compound & space group & case & functional & remark & result \\
\hline
In-Zn-Ga-Al compound InZnGaAl$_2$ & I4mm & - & r2SCAN-L & - & density of states within about 0.2 eV of the Fermi level 0.337 states/eV per atom \\
Co3NiRu4 & Im-3m & - & DFT-r2SCAN & - & density of states within about 0.2 eV of the Fermi level 1.281 states/eV per atom; spin polarisation near the Fermi level 10.94 %; largest spin moment on one atom 2.246 μB \\
W$_2$NbHfC$_4$ & Pmm2 & - & SOGGA11 & - & density of states within about 0.2 eV of the Fermi level 0.393 states/eV per atom \\
W-Pt compound WPt$_5$ & P-62m & +2% uniaxial strain along [1-100] & r2SCAN+SOC & - & density of states within about 0.2 eV of the Fermi level 0.986 states/eV per atom; energy relative to the unstrained cell 4.598 meV/atom; uniaxial stress, positive in tension 4.586 GPa \\
MgRh5 & R32 & - & r2SCAN+SOC & - & density of states within about 0.2 eV of the Fermi level 1.378 states/eV per atom \\
chromium cobalt germanide (CrCoGe) & P6$_3$/mmc & - & HISS & doubtful: it relaxed to a cell whose proportions differ from the given one's by over 8% & density of states within about 0.2 eV of the Fermi level 0.448 states/eV per atom; spin polarisation near the Fermi level -26.16 %; largest spin moment on one atom 3.786 μB \\
AgNiCu2 & Pmm2 & - & DFT (LDA) & - & density of states within about 0.2 eV of the Fermi level 0.464 states/eV per atom; mean Fermi velocity 5.253 10⁵ m/s \\
Lu3Zr & Pm-3m & - & rSCAN & - & density of states within about 0.2 eV of the Fermi level 1.466 states/eV per atom \\
PtTiS$_3$Te & P3m1 & - & r2SCAN+rVV10 & - & density of states within about 0.2 eV of the Fermi level 0.230 states/eV per atom \\
GaInNAs & Pm & - & DFT-PBEsol & - & density of states within about 0.2 eV of the Fermi level 0.174 states/eV per atom; shear modulus (Hill average) 30.83 GPa; Young's modulus (Hill average) 82.51 GPa; Poisson's ratio (Hill average) 0.338; Vickers hardness (empirical estimate) 4.655 GPa; longitudinal speed of sound in a polycrystal 4.574 km/s \\
SrCdSi & I-4m2 & on the lattice of SrAgSi & DFT-r2SCAN & - & density of states within about 0.2 eV of the Fermi level 0.432 states/eV per atom; Drude plasma energy (mean over directions) 2.895 eV; Drude plasma energy (in the basal plane) 3.318 eV; Drude plasma energy (along c) 1.765 eV; resistivity times mean free path, ρλ (mean over directions) 27.33 10⁻¹⁶ Ω m²; resistivity times mean free path, ρλ (in the basal plane) 20.84 10⁻¹⁶ Ω m² \\
SrCr2C2 & I4/mmm & +1% biaxial strain in the (001) plane, other dimensions held & vdW-DF-cx & - & density of states within about 0.2 eV of the Fermi level 0.898 states/eV per atom; largest spin moment on one atom 0.001 μB; energy relative to the unstrained cell 1.478 meV/atom; mean in-plane stress, positive in tension 1.997 GPa \\
strontium calcium indium carbide (Sr$_2$CaInC) & P4/mmm & - & DFT-HSE06 & - & density of states within about 0.2 eV of the Fermi level 1.078 states/eV per atom; shear modulus (Hill average) 16.57 GPa; Young's modulus (Hill average) 42.71 GPa; elastic constant C11 65.13 GPa; elastic constant C12 13.20 GPa; elastic constant C13 17.95 GPa \\
La2CuSi3 & P-6m2 & - & WC & - & density of states within about 0.2 eV of the Fermi level 0.571 states/eV per atom \\
Zr-Cu-Zn compound Zr$_2$CuZn$_6$ & P6/mmm & on the lattice of Zr2AgZn6 & SCAN & - & density of states within about 0.2 eV of the Fermi level 0.579 states/eV per atom \\
zirconium molybdenum germanide (ZrMo$_3$Ge$_2$) & I4mm & on the lattice of ZrTi3Ge2 & DFT-HSE06 & - & density of states within about 0.2 eV of the Fermi level 0.642 states/eV per atom \\
HfGe & Cmcm & - & DFT-r2SCAN & - & density of states within about 0.2 eV of the Fermi level 0.321 states/eV per atom; Drude plasma energy (mean over directions) 3.786 eV; resistivity times mean free path, ρλ (mean over directions) 21.04 10⁻¹⁶ Ω m²; energy relative to the Fm-3m structure 16.12 meV/atom \\
iridium(IV) oxide (IrO$_2$) & P4$_2$/mnm & +1.5% uniaxial strain along [001] & DFT-HSE06 & - & density of states within about 0.2 eV of the Fermi level 0.390 states/eV per atom \\
indium iron vanadium bromide (InFeVBr$_6$) & P312 & - & optB86b-vdW & not the ground state & density of states within about 0.2 eV of the Fermi level 1.437 states/eV per atom; spin polarisation near the Fermi level -14.64 %; largest spin moment on one atom 3.503 μB \\
Ca-La-Zn compound CaLa$_2$Zn & P4/mmm & - & WC & - & density of states within about 0.2 eV of the Fermi level 1.149 states/eV per atom \\
Mo-Cu compound MoCu$_3$ & Pm-3m & on the lattice of MoZn3 & MN15-L & - & density of states within about 0.2 eV of the Fermi level 0.649 states/eV per atom; mean Fermi velocity 4.262 10⁵ m/s; spin polarisation near the Fermi level -27.31 %; largest spin moment on one atom 2.860 μB \\
VZrCN & P4/nmm & on the lattice of VTiCN & DFT-r2SCAN & - & density of states within about 0.2 eV of the Fermi level 0.381 states/eV per atom \\
Hf$_2$SiO & P6$_3$/mmc & +1.5% biaxial strain in the (0001) plane & DFT-HSE06 & doubtful & density of states within about 0.2 eV of the Fermi level 0.269 states/eV per atom \\
lutetium titanium germanide (LuTiGe$_4$) & Amm2 & - & DFT-r2SCAN & - & density of states within about 0.2 eV of the Fermi level 0.327 states/eV per atom \\
Os-Tl compound OsTl$_2$ & I4/mmm & - & TM & - & density of states within about 0.2 eV of the Fermi level 0.933 states/eV per atom; mean Fermi velocity 3.075 10⁵ m/s \\
Nb-Mo-Ru compound Nb$_3$MoRu$_2$ & Cmmm & +1.5% biaxial strain in the (001) plane & LAK & - & density of states within about 0.2 eV of the Fermi level 0.616 states/eV per atom \\
NbTiGe$_2$Si$_2$ & F222 & - & DFT-r2SCAN & - & density of states within about 0.2 eV of the Fermi level 0.267 states/eV per atom; Drude plasma energy (mean over directions) 4.218 eV; resistivity times mean free path, ρλ (mean over directions) 20.89 10⁻¹⁶ Ω m² \\
V2CGe & R3m & - & SG4 & - & density of states within about 0.2 eV of the Fermi level 0.664 states/eV per atom; mean Fermi velocity 3.180 10⁵ m/s; Drude plasma energy (mean over directions) 4.341 eV; Drude plasma energy (in the basal plane) 4.725 eV; Drude plasma energy (along c) 3.448 eV; resistivity times mean free path, ρλ (mean over directions) 10.78 10⁻¹⁶ Ω m² \\
Ag-In-Sn compound AgInSn & Ima2 & - & DFT (LDA) & - & density of states within about 0.2 eV of the Fermi level 0.417 states/eV per atom \\
TiMoN & Pmn21 & - & r2SCAN+SOC & - & density of states within about 0.2 eV of the Fermi level 0.504 states/eV per atom \\
Pt5Sn2 & P4/mmm & - & WC & - & density of states within about 0.2 eV of the Fermi level 0.203 states/eV per atom \\
Ti$_2$SSe$_2$Te & P3m1 & - & HSE06+D3(BJ) & - & density of states within about 0.2 eV of the Fermi level 0.228 states/eV per atom; shear modulus (Hill average) 34.38 GPa; Young's modulus (Hill average) 82.66 GPa; elastic constant C11 126.4 GPa; elastic constant C12 27.42 GPa; elastic constant C13 16.48 GPa \\